Q: What does DFT-r2SCAN give for a (10-13) slab of Co3Si2 (P-3m1, trigonal) (no spin)?
A: The surface energy is 2.4 J m-2.

Task: estimate the DFT-r2SCAN result for a (210) slab of Zn7MgSe8 (F-43m, cubic).
Answer: surface energy 0.7 J m-2